DFT results

When the point defect Sc_Al^× (site 2 of 2) in monoclinic ScIn2Al2N5 in Cm (30-atom cell, from the pure elements) is calculated with PET-OMat-S (machine-learned potential), the formation energy is -1.71 eV.